Simulation summary

## Ru3Co5 in Cmmm
mBEEF results
magnetization M: 1.36 Bohr magnetons per atom